Simulation summary

## δ-GaSe (P63mc), +3% biaxial strain in the (0001) plane
PBE+D3(BJ) results
strain perpendicular to the (0001) plane: -1.866 %

## InCo3BiS2 (indium cobalt bismuth sulfide) (R-3m), biaxially strained by +1.5% in the (0001) plane
GGA-PBEsol results
strain perpendicular to the (0001) plane: -0.855 %

## TiO2 (titanium oxide) (P3221), biaxially strained by -1.6% in the (0001) plane
GGA-PBE results
strain perpendicular to the (0001) plane: 2.077 %

## Ti5C2N3 (R-3m), biaxially strained by -1% in the (0001) plane
GGA-PBEsol results
strain perpendicular to the (0001) plane: 0.578 %

## Cd7S5Se2 (R3m), biaxially strained by -4.5% in the (0001) plane
GGA-PBE results
strain perpendicular to the (0001) plane: 3.819 %

## Ge3SiO8 (R-3), +2.4% biaxial strain in the (0001) plane
GGA-PBEsol results
strain perpendicular to the (0001) plane: -1.339 %

## In2Al2N3Sb (P3m1), biaxially strained by -3% in the (0001) plane
r2SCAN+D3(BJ) results
strain perpendicular to the (0001) plane: 0.838 %

## Sb2STe2 (R3m), biaxially strained by +2.25% in the (0001) plane
PBE+D3(BJ) results
strain perpendicular to the (0001) plane: -2.564 %

## WMoTe4 (tungsten molybdenum telluride) (P-6m2), biaxially strained by -3% in the (0001) plane
rev-vdW-DF2 results
strain perpendicular to the (0001) plane: 1.559 %

## InBP2 (R3m), +1.2% biaxial strain in the (0001) plane
GGA-PBEsol results
strain perpendicular to the (0001) plane: -0.556 %

## LaYB6C6 (R3m), +1% biaxial strain in the (0001) plane
GGA-PBEsol results
strain perpendicular to the (0001) plane: -1.044 %

## MoN (molybdenum nitride) (P63/mmc), biaxially strained by +1.6% in the (0001) plane
GGA-PBEsol results
strain perpendicular to the (0001) plane: -0.886 %

## MoSTe (R3m), biaxially strained by +3.6% in the (0001) plane
PBE+D3(BJ) results
strain perpendicular to the (0001) plane: -2.120 %

## Ti2SiGe (P-6m2), biaxially strained by -2.4% in the (0001) plane
GGA-PBEsol results
strain perpendicular to the (0001) plane: 2.989 %

## MoWS4 (molybdenum tungsten sulfide) (P-6m2), biaxially strained by +0.5% in the (0001) plane
PBE+D3(BJ) results
strain perpendicular to the (0001) plane: -0.163 %

## Ga7PAs6 (R3m), biaxially strained by -3.6% in the (0001) plane
GGA-PBE results
strain perpendicular to the (0001) plane: 1.593 %

## wurtzite LiI, biaxially strained by -1.2% in the (0001) plane
GGA-PBE results
strain perpendicular to the (0001) plane: 1.027 %

## intermetallic BaHfNi4Al6 (P6/mmm), biaxially strained by -1.2% in the (0001) plane
GGA-PBEsol results
strain perpendicular to the (0001) plane: 0.779 %

## In2SeS (P-6m2), biaxially strained by +1% in the (0001) plane
r2SCAN+D3(BJ) results
strain perpendicular to the (0001) plane: -0.692 %

## intermetallic HfZrTi2W8 (P3m1), biaxially strained by +2.4% in the (0001) plane
GGA-PBE results
strain perpendicular to the (0001) plane: -2.067 %

## Mo2SeTe3 (P3m1), -2.25% biaxial strain in the (0001) plane
PBE+D3(BJ) results
strain perpendicular to the (0001) plane: 1.024 %

## Sn4S7Te (R3m), biaxially strained by +2% in the (0001) plane
GGA-PBEsol results
strain perpendicular to the (0001) plane: -1.011 %

## Zn4TeSSe2 (P3m1), biaxially strained by +2% in the (0001) plane
r²SCAN results
strain perpendicular to the (0001) plane: -1.149 %

## CsKBr2 (cesium potassium bromide) (P-3m1), biaxially strained by +0.75% in the (0001) plane
GGA-PBEsol results
strain perpendicular to the (0001) plane: -0.521 %